Simulation summary

HSE06 on r²SCAN+rVV10 geometries predicts that a vacuum-separated HfO$_2$ (101) slab containing 8 cation planes and constructed from the non-centrosymmetric orthorhombic structure (space group Pca2_1) (slab at -1.5% equibiaxial strain, polar axis along [001], coverage of 1 OH⁻ (positive face) and 1 H⁺ (negative face) per 35 Å²) (remark: not checked against measurements; the bare film is only metastable) has a ΔE$_{rxn}$ per pair of charges added to the faces (clean-slab reference, H$_2$O consumed, exothermic if negative) of -3.406 eV.

HSE06 ΔSCF on r²SCAN geometries gives a Zn atom (neighbours O at 1.94, 1.95 and 1.96 Å; H at 1.78 Å; nearest metal Zn at 3.12 Å; 1.78 Å from the defect) at an O vacancy with two H 4.1 and 4.2 Å away (charge 0; as two H on metals; the missing O was bonded to 4 In; the metals nearest to the vacant site are In at 2.3 Å, In at 2.6 Å, In at 2.6 Å, In at 2.8 Å and Zn at 3.0 Å) in amorphous oxide of In and Zn in the atomic ratio 1:2 (remark: not checked against measurements; a learned potential made the glass) a Zn 2p chemical shift in binding energy, referenced to the average of all Zn sites in the defect-free film of 0.10 eV.

r²SCAN+rVV10 predicts that the band of the C-C stretch of CH2 bonded to C and Si (mixed with the rock of CH3 bonded to C; C-C stretch of CH3 bonded to C; one mode per cell) at the reacting site after the step Si-H* + Si(nPr)(OMe)3 → Si-Si(nPr)(OMe)2* + MeOH on Si(100)-(2×1)-H phase with all dimers doubly occupied as H–Si–Si–H (1.2 nm² per periodic cell) (remark: the product may have lower forms) has a harmonic frequency ω of 908 cm-1 and a harmonic frequency ω of the deuterated analog (D for H) of 715 cm-1.

PBEsol ΔSCF on r²SCAN+rVV10 geometries gives a Ti atom (in Cl3Ti; bonded to 3 Cl, and to 3 Ir of the surface) of the adsorbed product of the step TiCl4 → TiCl3* + Cl* on pristine iridium (111) substrate (surface coverage 0.98 nm⁻²) (remark: its lab check passed, but had no case like this; its calibration, in a metal, may not carry over; the product may have lower forms; less sure for a transition metal in a compound) a binding energy of the Ti 2p3/2 photoemission line (zero at the Fermi level, calibrated using one measured line) of 455.06 eV.

r²SCAN+rVV10 gives acetylacetone (enol) adsorbed on α-cristobalite SiO2(101) with 4.9 OCH3 per nm² (molecular adsorption, coverage 0.61 nm⁻²) (remark: distant slab atoms move, so it may depend on the cell's size) a sum of the net atomic Bader charges over the adsorbate of 0.01 e and an adsorbate-induced shift of the vacuum level of 0.78 eV.

optB88-vdW//rev-vdW-DF2 gives the reaction Ru(Me-amd)2(CO)2* → Ru(CH3NC(CH3)NCH2)(Me-amd)(CO)2* + H* on Ru(0001) precovered with 1.9 Me-amd per nm² (1.59 nm² cell, Me-amd: N,N'-dimethylacetamidinate) (remark: the same calculation in rev-vdW-DF2 missed its lab check on clean surfaces' barriers) a forward barrier E$_a$,fwd, referenced to the adsorbed reactant of 0.51 eV and a TS energy vs. gas-phase reactant of -3.09 eV.

HSE06 gives the beryllium-vacancy pair ($\mathrm{Be_{Ga}}$–$\mathrm{V_{As}}$) in zinc-blende GaAs (space group F$\bar{4}$3m, no. 216) (magnetic moment 1 μB in charge state +1 and 0 μB in charge state 0, metastable configuration in charge states +1 and 0) (remark: one charge is never the lowest (negative U); other motions may carry the capture; one vibration describes it poorly; from an extrapolated curve; such barriers missed their lab check, and real ones can be far lower) a nonradiative electron capture barrier in the Marcus approximation, charge state +1 before capture of 0.10 eV.

rev-vdW-DF2 predicts that the reaction Co(EtCp)2* → Co(EtCp)* + (EtCp)* on Co/Si-terminated CoSi2(110) (remark: this method puts whole depositions too far uphill) has a surface reaction energy ΔE, each adsorbate in its own cell of -1.57 eV.

HSE06 (relaxed in HSE06) predicts that one F atom replacing one O atom in a-Ga$_2$O$_3$ (average over sites) (remark: a learned potential made the glass; not checked against measurements) has a (+1/-1) CTL below the CBM of 0.03 eV.

HSE06 on r²SCAN geometries predicts that an O atom (bonded to 3 Ga; 3.84 Å from the defect) at an O vacancy (charge +2; the missing O was bonded to 1 In, 1 Ga and 1 Zn; nearest metals In at 2.1 Å, Zn at 2.3 Å, Ga at 2.6 Å, Ga at 3.7 Å and Ga at 3.9 Å) in amorphous In-Ga-Zn oxide (In:Ga:Zn = 1:2:1) (remark: such values missed their lab check; a learned potential made the glass) has a ¹⁷O NMR quadrupolar coupling parameter C_Q of 5.31 MHz.

PBEsol gives Ru diffusion along the Σ5 (310)[001] symmetric tilt grain boundary in bcc Mo (remark: the same calculation in r2SCAN missed its lab check) an energy of substitutional Ru relative to the lowest-energy Ru configuration there of 0.00 eV and an interstitial or interstitialcy Ru defect energy, with the most stable Ru state there as zero of 1.51 eV.

PBEsol on HSE06 geometries gives aluminum-site sodium ($\mathrm{Na_{Al}}$) in alpha-Al$_2$O$_3$ (charge 0, spin 1, about C1 symmetry, nucleus: O with 4 Al at 1.84 to 2.05 Å, 2.77 Å from the atom with the most spin) an isotropic hyperfine parameter a for ¹⁷O of -1.21 MHz, an electron–nuclear dipolar coupling constant T for ¹⁷O (A∥ = A$_{iso}$ + 2T) of -2.25 MHz, a C$_Q$(¹⁷O) of 1.48 MHz and a Voronoi spin population of the atom of 0.030 electrons.

harmonic transition-state theory on optB88-vdW//rev-vdW-DF2 gives the decomposition SiF$_3$N(CH$_3$)$_2$* → N(CH$_3$)$_2$* + SiF$_3$* on MoSi$_2$(110) (tetragonal, Mo/Si-terminated) (remark: the same calculation in rev-vdW-DF2 missed its lab check on barriers; DFT didn't follow the whole path) a log10 k$_f$(200 °C) in s⁻¹ of 7.6, a log10 k$_f$(300 °C) in s⁻¹ of 8.4, a log10 k$_f$(400 °C) in s⁻¹ of 8.9, a log10 of the reverse rate constant in s⁻¹ at 300 °C, per site at unit coverages of 1.9 and a log10 of the reaction probability per gas-surface collision at 300 °C of -2.9.

HSE06 gives yttrium-site bismuth ($\mathrm{Bi_{Y}}$) in cubic Y$_2$O$_3$ (space group Ia$\bar{3}$, no. 206) (on Y bonded to 6 O at 2.28 Å on average, magnetization 0 μB per cell at charge -2 and 1 μB per cell at charge -3, not the lowest-energy form at charge -3) (remark: one charge is never the lowest (negative U); one charge would lose its carrier to a band; the host itself traps this carrier about as well) a (-2/-3) CTL above the VBM of 5.68 eV and a (-2/-3) CTL below the CBM of -0.02 eV.

RPBE on rescaled r²SCAN geometries gives He at a vacancy trap on the Ta sublattice of TaC (space group Fm$\bar{3}$m, no. 225) (nearest neighbors of He: 6 C) (remark: not checked against measurements) a ZPE-uncorrected E$_{bind}$(He_i–vacancy) with attraction taken as positive of 4.90 eV and a trapping energy of interstitial helium at the vacancy (positive if trapping is favourable, including r2SCAN zero-point energy) of 4.94 eV.

HSE06 gives gallium-site silver ($\mathrm{Ag_{Ga}}$) in hexagonal GaN (charge +1, spin 3/2, about C3v symmetry, nucleus: Ga with 4 N at 1.94 to 1.95 Å, 5.52 Å from the atom with the most spin, mean of 3 alike) (remark: the isotropic part lacks core polarization) a ⁶⁹Ga A-tensor eigenvalue of least magnitude of -2.69 MHz, a middle principal value of A(⁶⁹Ga) by magnitude of -3.11 MHz and a principal value of A(⁶⁹Ga) with the greatest magnitude of -3.17 MHz.